Calculated properties

According to r2SCAN+rVV10, the band of the Si-Si stretch of SiH3 bonded to Si (mixed with the motion of the slab's own bonds; one mode per cell) at the reacting site after the step SiH4(g) → SiH3* + H* (at the two atoms of one dimer (bare Si and bare Si)) on clean, 2×1-reconstructed (001) face of silicon (computational cell 2.4 nm² in area) (remark: the product may have lower forms) has an avg. bond length (stretching bonds) of 2.349 Å, a longitudinal Cartesian force constant between the bonded atoms of 8.8 eV/Å² and a weight of the assigned motion in the band of 69 %.